DFT (PBEsol) gives NbRu₂Al [P4/mmm] (P4/mmm order with 67% unlike pairs) a calculated band gap of 0.00 eV.
DFT (PBEsol) predicts that AgInTeSe [P1] (P1 order with 58% unlike pairs) has an energy relative to the I212121 order of -1.456 meV/atom.
vdW-DF-cx gives Mg₂Y₃Sn [P3̄m1] a formation energy of -0.38 eV/atom.
DFT (PBEsol) predicts that FeRh₄ZnSn₂ [P4/mmm] (remark: not the ground state) has a magnetic moment of 0.49 μB/atom.
r2SCAN meta-GGA predicts that Hf₂Ni₂GaBi [P4̄m2] has a bulk modulus of 136 GPa.
r2SCAN+rVV10 predicts that AlSnSb [P3̄m1] has a hole mass (harmonic mean over directions) of 0.102 m_e.
HSE06 hybrid DFT predicts that Pb₃CdTe₄ [R3̄m] (+1.2% biaxial strain in the (0001) plane) has a strain normal to the (0001) plane of -1.245 %.
DFT (PBEsol) gives Mg₂MnSe₃ [Imm2] (at 4 GPa) a largest spin moment on one atom of 4.191 μB, a magnetocrystalline anisotropy (positive for an easy axis) of -0.014 meV/atom, a magnetocrystalline anisotropy per volume (positive for an easy axis) of -0.097 MJ/m³ and an orbital moment of the most magnetic element of 0.011 μB.
r2SCAN meta-GGA gives AgZn₅ [Cmmm] (-2.4% biaxial strain in the (001) plane) a density of states within about 0.2 eV of the Fermi level of 0.283 states/eV per atom and a mean in-plane stress, positive in tension of -2.836 GPa.
PET-OMat-S (machine-learned potential) predicts that Np2Te5 [P42/nmc] has an elastic constant C44 of 16.76 GPa, a Poisson's ratio (Hill average) of 0.306, a longitudinal speed of sound in a polycrystal of 3.169 km/s, a transverse speed of sound in a polycrystal of 1.675 km/s and an elastic Debye temperature of 180.3 K.
revTPSS predicts that Zr₃O [P6₃22] (+3% biaxial strain in the (11-20) plane) has a density of states within about 0.2 eV of the Fermi level of 0.749 states/eV per atom.
PBEsol+DMFT gives MnPt₄CoNi₃ [Imm2] (+2% biaxial strain in the (001) plane) a largest lasting moment of a d shell in the paramagnet of 3.636 μB and a largest instantaneous moment of a d shell of 3.792 μB.